| Compound | Symmetry | Functional | Result |
|---|---|---|---|
| TaBaAsO6 | P312, No. 149 | r²SCAN | computed Eg^dir 3.00 eV; computed band gap in the presence of spin-orbit coupling 2.98 eV |
| Gd5In3 | I4/mcm | r²SCAN | Gd 5d PDOS per atom integrated over occupied states 2.0; barycentre of the filled part of the Gd 5d band referenced to the Fermi energy -1.31 eV; Gd 4f PDOS per atom integrated over occupied states 7.0; barycentre of the filled part of the Gd 4f band referenced to the Fermi energy -5.55 eV; In 5s PDOS per atom integrated over occupied states 1.2; barycentre of the filled part of the In 5s band referenced to the Fermi energy -5.34 eV |